{"formula": "Ru", "sg": "P63/mmc", "case": "Os on Ru's site at the prismatic ⟨a⟩ edge dislocation, Burgers vector 1/3⟨11-20⟩, line along [0001], glide plane (1-100), one defect per 8.5 Å of line", "xc": "GGA-PBEsol", "d_NN(Os) at the dislocation core [Å]": 2.66, "Löwdin atomic charge of Os at the dislocation core [e]": 0.23, "distance of the lowest-energy site from the dislocation core centre [Å]": 5.8, "percentage excess in Voronoi volume at its preferred site in the pristine core [%]": 7.0}